Calculations on C on O's site next to Ca on Hf's site in monoclinic HfO2 in P21/c (in its lowest form at each charge) with HSE (remark: the supercell may bias an open shell's anisotropy; not checked against measurements) yield a formation energy relative to the unstrained crystal at -1.5% hydrostatic volume strain, defect charge 0 of 205 meV, a formation energy relative to the unstrained crystal at +1.5% hydrostatic volume strain, defect charge 0 of -184 meV, a change in defect formation energy at -2% biaxial strain in the (001) plane for charge state 0 of 336 meV, a change in defect formation energy at +2% biaxial strain in the (001) plane for charge state 0 of -409 meV, a formation energy change ΔE_form of the defect in charge state 0 (uniaxial stress ∥ [100], -1% strain) of 124 meV and a formation energy change ΔE_form of the defect in charge state 0 (uniaxial stress ∥ [100], +1% strain) of -122 meV.